Computed values

rock-salt TiN [Fm-3m], +1% uniaxial strain along [001] by GGA-PBEsol -> lowest optical phonon at the zone centre (negative if imaginary) 505.3 cm⁻¹
Sb2AlAs3 [#156] by LDA -> lowest optical phonon at the zone centre (negative if imaginary) -27.62 cm⁻¹
NbMo [#65], (001)-plane biaxial strain: -3% by LDA (remark: doubtful: differences from other cells or methods may come from unequal k-meshes, smearings or other settings) -> lowest optical phonon at the zone centre (negative if imaginary) 177.7 cm⁻¹
LiInTe2 (lithium indium telluride) [#156], (0001)-plane biaxial strain: +1.5% by GGA-PBE -> lowest optical phonon at the zone centre (negative if imaginary) 32.73 cm⁻¹
PtAg3 [#221], (001)-plane biaxial strain: +0.75% by EAM (force field) -> lowest optical phonon at the zone centre (negative if imaginary) 98.63 cm⁻¹
ZrTa4W3C8 [#160] by PET-MAD-S 1.6 (machine-learned potential) -> lowest optical phonon at the zone centre (negative if imaginary) 50.73 cm⁻¹
Sr2ZrTiO6 [#87] by GGA-PBEsol -> lowest optical phonon at the zone centre (negative if imaginary) -31.82 cm⁻¹, mean electronic relative permittivity 5.384, long-wavelength refractive index (mean over directions) 2.320, birefringence (extraordinary less ordinary index) 0.019
Ag9In2Ga [P2/m] by MACE-MPA-0 (machine-learned potential) (remark: doubtful) -> lowest optical phonon at the zone centre (negative if imaginary) 35.48 cm⁻¹
In4Sb3P [#215] by PET-OMAD-S (machine-learned potential) -> lowest optical phonon at the zone centre (negative if imaginary) 42.09 cm⁻¹
1T-SnSSe by PET-MAD-S 1.6+D3(BJ) (machine-learned potential) -> lowest optical phonon at the zone centre (negative if imaginary) 141.4 cm⁻¹
TaGe2 (tantalum digermanide) [#139] by GGA-PBE (remark: doubtful: differences from other cells or methods may come from unequal k-meshes, smearings or other settings) -> lowest optical phonon at the zone centre (negative if imaginary) 157.2 cm⁻¹
Cd3Hg3SSe5 [P3m1] by GGA-PBEsol -> lowest optical phonon at the zone centre (negative if imaginary) 16.08 cm⁻¹